Calculated properties

compound; theory; remark; Ta_Cu–V_Cu pair migration barrier along [1-10] [eV]; Ta_Cu–V_Cu pair migration barrier along [11-2] [eV]
migration of Ta along a Σ3 [1-10](111) symmetric tilt grain boundary in fcc-Cu; GGA-PBEsol; the same calculation in r2SCAN missed its lab check; 0.75; 0.75